Within r²SCAN, an O atom (bonded to 1 In and 3 Zn; 3.15 Å from the defect) at interstitial H (charge -1; as H on metal; nearest metals Zn at 1.7 Å, Zn at 1.7 Å, Ga at 2.8 Å, Zn at 3.4 Å and Ga at 3.5 Å) in amorphous InGaZnO₄ (a-InGaZnO₄) (remark: not checked against measurements; a learned potential made the glass; usually not the lowest form at this charge; includes a lasting rearrangement of the glass; without the cell's charged background, about 0.2 eV higher per unit of positive charge; with the core hole its sign may differ) is found to have an O 1s BE shift (initial state only) vs. mean O BE of the defect-free film of -0.13 eV and a defect-induced initial-state shift in the O 1s binding energy of the same atom of 0.19 eV.